{"formula": "trigonal silicon ditelluride (0001) on ε-Cu15Si4(100)", "xc": "r2SCAN+rVV10", "work of separation [J/m^2]": 1.25, "closest atomic contact across the interface [Å]": 2.50, "contact potential difference Φ(SiTe2) − Φ(Cu15Si4) [eV]": 0.25}